Calculated properties

r2SCAN+rVV10 gives orthorhombic Ba6PS4 (space group Cmcm) a C44 of 14.3 GPa, a C55 of 19.9 GPa and a C66 of 31.3 GPa. DFT-r2SCAN gives tetragonal GaZn8 (space group I4/mmm) (remark: elastically unstable) a C11 of 93.3 GPa, a C12 of 106 GPa, a C13 of 56.7 GPa, a C33 of 142 GPa, a C44 of -4.8 GPa and a C66 of 45.3 GPa. DFT-r2SCAN gives monoclinic Zn13Co (space group C2/m) a C44 of 54.8 GPa, a C55 of 50.3 GPa, a C66 of 70.4 GPa, a C15 of -5.6 GPa, a C25 of -2.7 GPa and a C35 of 5.3 GPa. DFT-r2SCAN predicts that B2 RhLu has a C11 of 214 GPa, a C12 of 95.3 GPa and a C44 of 53.8 GPa. DFT-r2SCAN predicts that Hf2Pd3Zn (space group P4mm) has a C11 of 197 GPa, a C12 of 156 GPa, a C13 of 116 GPa, a C33 of 279 GPa, a C44 of 60.7 GPa and a C66 of 111 GPa. DFT-r2SCAN gives orthorhombic Ru6Sc5Si (space group Immm) a C11 of 250 GPa, a C12 of 102 GPa, a C13 of 143 GPa, a C22 of 290 GPa, a C23 of 105 GPa and a C33 of 260 GPa. r2SCAN+rVV10 predicts that W3MoSe8 (space group P-6m2) has a C11 of 199 GPa, a C12 of 43.5 GPa, a C13 of 11.1 GPa, a C33 of 48.3 GPa and a C44 of 16.0 GPa. DFT-r2SCAN predicts that orthorhombic Ga2Zn3La3 (space group Cmcm) has a C44 of 20.0 GPa, a C55 of 50.3 GPa and a C66 of 29.5 GPa. DFT-r2SCAN predicts that ScFe5Al7 (space group Imm2) has a C44 of 66.4 GPa, a C55 of 65.5 GPa and a C66 of 78.3 GPa. DFT-r2SCAN gives tetragonal Al2Mg6Sr (space group P4/mmm) a C11 of 78.5 GPa, a C12 of 9.9 GPa, a C13 of 33.8 GPa, a C33 of 50.9 GPa, a C44 of 35.6 GPa and a C66 of 26.1 GPa. DFT-r2SCAN gives orthorhombic SrGeOS (space group Pbcm) a C11 of 68.2 GPa, a C12 of 31.7 GPa, a C13 of 12.2 GPa, a C22 of 75.7 GPa, a C23 of 24.2 GPa and a C33 of 153 GPa. DFT-r2SCAN gives triclinic GaNa6P3 (space group P-1) a C24 of 0.5 GPa, a C25 of -3.5 GPa, a C26 of -0.8 GPa, a C34 of 0.0 GPa, a C35 of 0.0 GPa and a C36 of -0.1 GPa.